DFT results

formula & symmetry & system & theory & remark & result \\
\hline
Mg2AuSn & P4/mmm & - & r2SCAN & - & phonon-limited basal-plane resistivity at 300 K 8.010 μΩ·cm; phonon-limited electrical resistivity ρ$_{c}$ at 300 K 11.51 μΩ·cm; λ$_{e}$-ph 0.588; electronic mean free path at T = 300 K 9.916 nm \\
CuPtZr$_{4}$ & I422 & - & r2SCAN & - & phonon-limited basal-plane resistivity at 300 K 91.53 μΩ·cm; phonon-limited electrical resistivity ρ$_{c}$ at 300 K 63.23 μΩ·cm; λ$_{e}$-ph 0.652; electronic mean free path at T = 300 K 2.017 nm \\
Ag2CuGeS4 & I-4 & - & r2SCAN & - & phonon-limited basal-plane resistivity at 300 K 97.36 μΩ·cm; phonon-limited electrical resistivity ρ$_{c}$ at 300 K 116.8 μΩ·cm; λ$_{e}$-ph 0.460; electronic mean free path at T = 300 K 3.092 nm \\
Al$_{4}$Pd$_{5}$Zn & P4/mmm & in the MgPd$_{5}$Al$_{4}$ lattice & r2SCAN & - & phonon-limited basal-plane resistivity at 300 K 9.883 μΩ·cm; phonon-limited electrical resistivity ρ$_{c}$ at 300 K 10.37 μΩ·cm; λ$_{e}$-ph 0.464; electronic mean free path at T = 300 K 11.31 nm \\
AlNiZr & P6$_{3}$/mmc & - & r2SCAN & - & phonon-limited basal-plane resistivity at 300 K 40.67 μΩ·cm; phonon-limited electrical resistivity ρ$_{c}$ at 300 K 21.64 μΩ·cm; λ$_{e}$-ph 0.506; electronic mean free path at T = 300 K 4.817 nm \\
AgCuGe$_{2}$Sr & I$\bar{4}$m2 & - & r2SCAN & - & phonon-limited basal-plane resistivity at 300 K 16.18 μΩ·cm; phonon-limited electrical resistivity ρ$_{c}$ at 300 K 8.842 μΩ·cm; λ$_{e}$-ph 0.346; electronic mean free path at T = 300 K 11.28 nm \\
B$_{2}$CLaPd$_{2}$ & I4/mmm & - & r2SCAN & - & phonon-limited basal-plane resistivity at 300 K 20.29 μΩ·cm; phonon-limited electrical resistivity ρ$_{c}$ at 300 K 28.00 μΩ·cm; λ$_{e}$-ph 0.482; electronic mean free path at T = 300 K 6.847 nm \\
CNNb$_{2}$Ta$_{2}$ & P3m1 & - & r2SCAN & - & phonon-limited basal-plane resistivity at 300 K 22.50 μΩ·cm; phonon-limited electrical resistivity ρ$_{c}$ at 300 K 16.35 μΩ·cm; λ$_{e}$-ph 0.505; electronic mean free path at T = 300 K 6.306 nm \\
Cu$_{2}$V$_{3}$ & I4/mmm & - & r2SCAN & - & phonon-limited basal-plane resistivity at 300 K 30.78 μΩ·cm; phonon-limited electrical resistivity ρ$_{c}$ at 300 K 61.48 μΩ·cm; λ$_{e}$-ph 0.515; electronic mean free path at T = 300 K 3.088 nm \\
Ba$_{2}$Cu$_{3}$ & R$\bar{3}$m & - & r2SCAN & doubtful & phonon-limited basal-plane resistivity at 300 K 36.36 μΩ·cm \\
AgGa$_{2}$LaZn & I$\bar{4}$m2 & - & r2SCAN & - & phonon-limited basal-plane resistivity at 300 K 16.75 μΩ·cm; phonon-limited electrical resistivity ρ$_{c}$ at 300 K 12.44 μΩ·cm; λ$_{e}$-ph 0.378; electronic mean free path at T = 300 K 10.06 nm \\
Al$_{2}$CNSc$_{6}$ & Fm$\bar{3}$m & ε_[111] = +2.4%, uniaxial & PBEsol & - & phonon-limited basal-plane resistivity at 300 K 22.95 μΩ·cm; phonon-limited electrical resistivity ρ$_{c}$ at 300 K 22.83 μΩ·cm; λ$_{e}$-ph 0.107; electronic mean free path at T = 300 K 13.88 nm \\
PdRh$_{2}$Zr & P4/mmm & - & r2SCAN & - & phonon-limited basal-plane resistivity at 300 K 15.01 μΩ·cm; phonon-limited electrical resistivity ρ$_{c}$ at 300 K 14.99 μΩ·cm; λ$_{e}$-ph 0.368; electronic mean free path at T = 300 K 6.477 nm \\
Mo$_{3}$TaW$_{2}$ & P4/mmm & - & r2SCAN & - & phonon-limited basal-plane resistivity at 300 K 4.764 μΩ·cm; phonon-limited electrical resistivity ρ$_{c}$ at 300 K 5.369 μΩ·cm; λ$_{e}$-ph 0.236; electronic mean free path at T = 300 K 19.44 nm \\
N$_{2}$TaV & P321 & - & r2SCAN & - & phonon-limited basal-plane resistivity at 300 K 25.41 μΩ·cm; phonon-limited electrical resistivity ρ$_{c}$ at 300 K 23.38 μΩ·cm; λ$_{e}$-ph 0.149; electronic mean free path at T = 300 K 15.23 nm \\
ZrNi2P2 & I4/mmm & - & PBEsol & - & phonon-limited basal-plane resistivity at 300 K 40.73 μΩ·cm; phonon-limited electrical resistivity ρ$_{c}$ at 300 K 41.24 μΩ·cm; λ$_{e}$-ph 0.812; electronic mean free path at T = 300 K 4.721 nm \\
YMgPd6 & P4/mmm & on the lattice of CaMgPd6 & r2SCAN & - & phonon-limited basal-plane resistivity at 300 K 18.32 μΩ·cm; phonon-limited electrical resistivity ρ$_{c}$ at 300 K 17.84 μΩ·cm; λ$_{e}$-ph 0.389; electronic mean free path at T = 300 K 9.179 nm \\
Mg4La & I4/m & - & r2SCAN & - & phonon-limited basal-plane resistivity at 300 K 46.33 μΩ·cm; phonon-limited electrical resistivity ρ$_{c}$ at 300 K 34.57 μΩ·cm; λ$_{e}$-ph 0.347; electronic mean free path at T = 300 K 6.526 nm \\
ScAg2In4 & P4/mmm & - & r2SCAN & - & phonon-limited basal-plane resistivity at 300 K 16.07 μΩ·cm; phonon-limited electrical resistivity ρ$_{c}$ at 300 K 19.02 μΩ·cm; λ$_{e}$-ph 0.366; electronic mean free path at T = 300 K 10.58 nm \\
Mg3PtAl3Si2 & P-62m & - & r2SCAN & - & phonon-limited basal-plane resistivity at 300 K 13.57 μΩ·cm; phonon-limited electrical resistivity ρ$_{c}$ at 300 K 9.281 μΩ·cm; λ$_{e}$-ph 0.213; electronic mean free path at T = 300 K 19.44 nm \\
BCTi & P6$_{3}$/mmc & in the ScBC lattice & PBEsol & doubtful & phonon-limited basal-plane resistivity at 300 K 57.67 μΩ·cm; phonon-limited electrical resistivity ρ$_{c}$ at 300 K 55.22 μΩ·cm; λ$_{e}$-ph 2.160; electronic mean free path at T = 300 K 1.345 nm \\
ordered Ba$_{0.5}$Ca$_{0.5}$ & P$\bar{3}$m1 & - & PBEsol & - & phonon-limited basal-plane resistivity at 300 K 49.11 μΩ·cm; phonon-limited electrical resistivity ρ$_{c}$ at 300 K 70.83 μΩ·cm; λ$_{e}$-ph 0.352; electronic mean free path at T = 300 K 4.680 nm \\
B$_{4}$ScTa & P6/mmm & in the ScVB$_{4}$ lattice & r2SCAN & - & phonon-limited basal-plane resistivity at 300 K 5.137 μΩ·cm; phonon-limited electrical resistivity ρ$_{c}$ at 300 K 8.957 μΩ·cm; λ$_{e}$-ph 0.169; electronic mean free path at T = 300 K 34.04 nm \\
N$_{5}$Nb$_{3}$TaV & P3m1 & - & PBEsol & doubtful & phonon-limited basal-plane resistivity at 300 K 29.88 μΩ·cm; phonon-limited electrical resistivity ρ$_{c}$ at 300 K 65.16 μΩ·cm; λ$_{e}$-ph 0.107; electronic mean free path at T = 300 K 21.07 nm \\